CsAl2F7 [P2/m] / r²SCAN0 / mean atomic volume: 14.7 Å³ per atom
AlCu2Li [Fm-3m, no. 225] / GGA-PBE / mean atomic volume: 12.8 Å³ per atom
Ba2CrMoO6 [P63mc, no. 186] / r²SCAN / mean atomic volume: 13.4 Å³ per atom
Cl6CrNiRb [R3, no. 146] / r²SCAN+rVV10 / mean atomic volume: 23.4 Å³ per atom
Cl8Fe2Pt [C2/m, no. 12] / r²SCAN+U+rVV10 / mean atomic volume: 26.3 Å³ per atom
BaO4SrZr [Pbcm, no. 57] / r²SCAN / mean atomic volume: 16.2 Å³ per atom
CsAgS [Cmcm] / optB86b-vdW / mean atomic volume: 32.3 Å³ per atom
BeCN2 [R3m, no. 160] / r²SCAN / mean atomic volume: 9.0 Å³ per atom
Ca3PbSe4 [Pm-3m, no. 221] / r²SCAN / mean atomic volume: 27.1 Å³ per atom
Na4ICl3 [Cmcm] / GGA-PBE / mean atomic volume: 31.4 Å³ per atom
YSeS [P21/c] / r²SCAN / mean atomic volume: 21.8 Å³ per atom
FeScF6 [R-3] / r²SCAN / mean atomic volume: 14.0 Å³ per atom